Simulation summary

Calculations on tetragonal Pt₃PdFe₄ [I4/mmm] with HSEsol yield a net spin moment of 1.85 μB/atom. With PBEsol+SOC, we obtain for hexagonal Au₅Mn [P-62m] a net spin moment of 0.72 μB/atom. With HSE06, we obtain for ZrVBi [I4/mmm] a net spin moment of 0.24 μB/atom. With PBEsol, we obtain for tetragonal PbMnAg₂Se₄ [I-42m] (remark: doubtful: it relaxed to a cell whose proportions differ from the given one's by over 8%) a net spin moment of 0.38 μB/atom.